Computed values

Ti2Ta (P6/mmm), (10-11) surface, 9.1 Å film | DFT (r2SCAN) (remark: doubtful: the cells may differ in a second way, such as a distortion that only some of them made, so their differences needn't come from the stated change) | minimum atomic pair distance r_min: 2.661 Å
β-As2Co2O7 (C2/m) | hybrid DFT (HSE06) | minimum atomic pair distance r_min: 1.671 Å
F2H3K5 (C2/m) | DFT (r2SCAN) | minimum atomic pair distance r_min: 2.687 Å
In2O3 (C2/m) | DFT (r2SCAN) | minimum atomic pair distance r_min: 2.063 Å
Na2S3U (C2/m) | DFT (PBEsol) | minimum atomic pair distance r_min: 2.668 Å
Al4CoCu5 (C2/m) | DFT (r2SCAN) | minimum atomic pair distance r_min: 2.392 Å
Ag2Se4Tl2U (C2/m) | DFT (PBEsol) | minimum atomic pair distance r_min: 2.608 Å
ZrGa2Al3 (C2/c) | DFT (r2SCAN) | minimum atomic pair distance r_min: 2.595 Å
Si4TiW (C2/m) | DFT (r2SCAN) | minimum atomic pair distance r_min: 2.388 Å
BrO2SrTl (P21/m) | hybrid DFT (HSE06) | minimum atomic pair distance r_min: 2.020 Å
AgCaS3Y (P21/m) | hybrid DFT (HSE06) | minimum atomic pair distance r_min: 2.492 Å
Hf3N6TaTi2 (C2/m) | DFT (r2SCAN) | minimum atomic pair distance r_min: 2.177 Å